[DFT-r2SCAN] Mg3MoN4 (C2/m): formation energy from the elements = -0.97 eV/atom
[DFT-PBEsol] AuBa2 (I4/mmm, no. 139): electronic DOS in a window of about ±0.4 eV centered on the Fermi energy = 0.882 states/eV per atom
[DFT (LDA)] Ti3Pt2NiGe3 (P3m1), (11-20) surface, 8.2 Å film: ionization energy = 4.17 eV
[DFT-r2SCAN] fergusonite NbYO4, Nb-site Mn, on 1 of 4 sublattice sites: total magnetization of the cell = 2 μB, largest single-site spin moment (m_max) = 1.604 μB
[PET-OMat-S (machine-learned potential)] Zn4Ca5Sr (P4/mmm, no. 123): volume per atom = 29.4 Å³/atom
[DFT-PBEsol] InAg3Ca(100) surface (I4mm, no. 107), film 6.2 angstroms in thickness: electronic DOS in a window of about ±0.2 eV centered on the Fermi energy = 0.555 states/eV per atom
[DFT-PBEsol] Zr5Se4 (I4/m), (110) surface, 7.3 Å film: computed band-gap energy = 0.00 eV
[PBEsol+SOC] Cu2NiPd (R-3m, no. 166): computed band-gap energy = 0.00 eV
[mBEEF] Mg4Rh2Ag3 (P-3m1), (0001) surface, 8.4 Å film: electron work function = 4.17 eV
[TM] Pt2MnTa (P4/mmm, no. 123), Ta-site Hf, on 1 of 8 sublattice sites (remark: doubtful: the average over energy may be far from the value at the Fermi level itself, and can even change the other way): electronic DOS in a window of about ±0.4 eV centered on the Fermi energy = 0.432 states/eV per atom, spin polarisation in the vicinity of the Fermi level = -58.03 %
[r²SCAN+D3(BJ)] Pt2ZrSe6 (P-3m1, no. 164), Zr-site Ta, on 1 of 4 sublattice sites: electronic DOS in a window of about ±0.4 eV centered on the Fermi energy = 0.182 states/eV per atom
[DFT-PBEsol] SnAu2SrS4(010) surface (I222, no. 23), film 15.2 angstroms in thickness: ionization energy = 5.32 eV
[DFT-HSE06] YbNi2As2 (Fmmm): electronic DOS in a window of about ±0.4 eV centered on the Fermi energy = 0.359 states/eV per atom
[DFT-HSE06] AuCu2InSn4 (P-3m1), Pt substituting for Cu, 1 in 8: electronic DOS in a window of about ±0.4 eV centered on the Fermi energy = 0.370 states/eV per atom
[DFT-HSE06] Sc6Si2C(111) surface (Fm-3m, no. 225), film 10.0 angstroms in thickness: electron work function = 3.75 eV
[DFT-PBEsol] UIr2Ge2 (P4/nmm), (100) surface, 6.2 Å film (remark: not the ground state): average nearest-neighbor distance = 2.530 Å, slab thickness between the outermost nuclei = 5.411 Å, min. internuclear distance = 2.353 Å